Calculated properties

## magnesium metagermanate (MgGeO$_3$) (P2$_1$/m, monoclinic)
r2SCAN+rVV10 results
mean Bader basin volume (Mg): 5.0 Å³
mean Bader basin volume (Ge): 7.7 Å³
mean Bader basin volume (O): 15.5 Å³

## Sc$_5$Ca (Cm, monoclinic)
DFT (r2SCAN) results
mean Bader basin volume (Ca): 17.2 Å³
mean Bader basin volume (Sc): 28.9 Å³